| Crystal | Space group | System | Functional | Cubic forces at classical thermal displacements percent of harmonic | Four phonon percent of heat carrying phonons scattering | Tunnelling percent of conductivity |
|---|---|---|---|---|---|---|
| La3AlVSe7 | P63 | at 600 K | r²SCAN+rVV10 | 25 | 8 | 27 |
| trigonal Ho2O2S | P-3m1 | T/K = 300 | r²SCAN | 14 | 4 | 1 |
| gamma-GaSe | R3m | T/K = 300 | r²SCAN+rVV10 | 17 | 10 | 0.00 |
| tetragonal CoGa2S4 | I-42m | T/K = 600 | r²SCAN | 25 | 12 | 2 |
| Mg2VN3 | Cmc21 | at 300 K | r²SCAN | 14 | 3 | 1 |
| langasite-type La3Ga5ZrO14 | - | T/K = 300 | r²SCAN | 16 | 17 | 39 |
| tetragonal Ga2AlSb3 | I-4m2 | T/K = 600 | r²SCAN+rVV10 | 24 | 34 | 1 |
| monoclinic CdBeTe2 | Cm | T/K = 600 | r²SCAN+rVV10 | 29 | 23 | 4 |